{"formula": "clean Ge(001)-(2×1) apart from the reaction site", "case": "reaction CH3* + H* → CH4(g) (recombinative desorption) at facing atoms of two dimer rows (Ge-CH3 and Sn-H), 2.56 nm² simulation cell", "xc": "rev-vdW-DF2//r2SCAN+rVV10", "remark": "r2SCAN+rVV10 missed its lab check on barriers", "barrier height [eV]": 1.58, "ΔE‡_rev (adsorbed products) [eV]": 1.77}
{"formula": "bare Cu2O (111) substrate", "case": "C atom (in C3H9Si; bonded to 3 H and Si, and to Cu of the surface) of reacted SiMe3Cl (split into C3H9Si (on Cu and O) and Cl (on Cu)), surface coverage 0.81 nm⁻²", "xc": "HSE06 ΔSCF on r2SCAN+rVV10 geometries", "remark": "not checked against measurements; another termination may be more stable; the surface is metastable, as it has a lower form; includes a rearrangement of the slab; other products may be lower", "ΔBE(C 1s) vs. C bonded to 3 H and 1 Si in Me3SiCl(g) [eV]": -0.35}
{"formula": "Al4Sb3As", "sg": "P-43m", "case": "Ge incorporated on the Sb sublattice (Ge_Sb), ordered alloy", "xc": "r2SCAN+rVV10", "number of unpaired electrons (q = 0)": 1, "number of unpaired electrons (q = -1)": 0.0, "on-site magnetic moment of Ge in the 0 charge state, integrated over the PAW sphere [μB]": 0.14}
{"formula": "reactant complex of the gas-phase ligand exchange NiCp(NO) + Al(CH3)3 → Ni(CH3)(NO) + Al(CH3)2Cp", "case": "S = 0", "xc": "ωB97X-D3(BJ)", "remark": "spin-contaminated", "Al–C separation for the bond created by the reaction [angstrom]": 3.19, "Al-C MBO (bond formed on reaction)": 0.10}